Simulation summary

| formula | system | functional | Ge-Si distance (bond to the leaving group) [Å] | magnitude of the imaginary frequency [cm-1] |
|---|---|---|---|---|
| transition state 3 of the Ge(SiH3)(OH)2-SiH3 + OH⁻ reaction in water (Ge–Si scission pathway, cluster model of SiGe) | 3 further explicit waters, etchant at 1 mol/L, associative path; at this point: H transfer | B3LYP-D4/C-PCM | 4.096 | 1178 |